First-principles data

- Y8PtS3 (P63mc, hexagonal): r2SCAN+rVV10 Y 4d PDOS per atom integrated over occupied states 2.0, mean energy of the filled yttrium 4d states measured from the Fermi level -1.98 eV, Pt 5d PDOS per atom integrated over occupied states 8.9, mean energy of the filled platinum 5d states measured from the Fermi level -4.01 eV, S 3p PDOS per atom integrated over occupied states 4.6, mean energy of the filled sulfur 3p states measured from the Fermi level -5.16 eV